| formula | case | method | remark | gas-phase electronic part of the Gibbs energy barrier at 25 °C [kJ/mol] | continuum solvation part of the Gibbs energy barrier at 25 °C [kJ/mol] | zero-point part of the Gibbs energy barrier at 25 °C [kJ/mol] | thermal enthalpy part of the Gibbs energy barrier at 25 °C [kJ/mol] | entropic (-TΔS) part of the Gibbs energy barrier at 25 °C [kJ/mol] |
|---|---|---|---|---|---|---|---|---|
| breaking of the Si-Si bond in SiH2-SiH2 by HF2⁻ in water (amorphous silicon modeled as the ring SiH2(SiH2)4) | associative pathway, 3 additional explicit waters, etchant concentration 1 mol/L | ωB97M-V/SMD//B3LYP-D4 | this method missed its lab check; rough, as its top isn't a saddle | -44.3 | 69.5 | 1.4 | 1.9 | 49.7 |
| the aqueous cleavage of the Si-H bond of Si(GeH3)(SiH3)2-H (a cluster model of SiGe) by HF | 3 further explicit waters, etchant at 1 mol/L, associative path | ωB97M-V/SMD//B3LYP-D4 | this method missed its lab check | 83.0 | -35.9 | -5.9 | 2.4 | 46.5 |